ωB97M-V//ωB97X-D3(BJ) run on the gas-phase reaction Hf(CH3O)3Cp + C6H5OH → Hf(OC6H5)(CH3O)3 + CpH, second reactant: a molecular model of a phenolic hydroxyl; surface modeled: an oxidised carbon mask, or a resist (remark: not checked against measurements) finished: heat of reaction ΔH at 298 K = 2.8 kJ mol⁻¹, reaction Gibbs free energy (T = 100 °C, p = 1 bar) = -7.9 kJ mol⁻¹, reaction Gibbs free energy (T = 200 °C, p = 1 bar) = -9.5 kJ mol⁻¹, reaction Gibbs free energy (T = 300 °C, p = 1 bar) = -10.8 kJ mol⁻¹, reaction Gibbs free energy (T = 400 °C, p = 1 bar) = -11.9 kJ mol⁻¹
DFT (PBEsol) run on amorphous SiO2 surface model (OH coverage = 4.1 nm⁻²), band of the O-H stretch of hydrogen-bonded OH bonded to Si (the lower in wavenumber of 2 such; one mode per cell) at the reacting site after the step O-H* + SiMe3Cl → O-SiMe3* + HCl, slab model with a cell area of 1.5 nm² (remark: not checked against measurements; one small patch, and a learned potential made the glass; the product may have lower forms) finished: absolute IR intensity A per cell (E-field perpendicular to the surface) = 0.1 km/mol
PBE0-D3(BJ)/SMD//B3LYP-D4 run on the aqueous cleavage of the Si-Si bond of Si(SiH3)2(OH)-SiH3 (a cluster model of silicon) by HF2⁻, 4 further explicit waters, etchant at 1 mol/L, associative path (remark: this method missed its lab check) finished: activation free energy at 25 °C (largest rise from the reactants or any earlier minimum) = 76.5 kJ mol⁻¹, base-10 logarithm of the per-bond Eyring rate in s⁻¹ at 25 °C and an etchant concentration of 1 mol L⁻¹ = -0.6
PBE0-D3(BJ)//ωB97X-D3(BJ) run on the gas-phase dissociative ionization e⁻ + LaCl2 → LaCl⁺ + Cl + 2 e⁻ (remark: not checked against measurements) finished: 0 K thermochemical limit for the reaction = 10.86 eV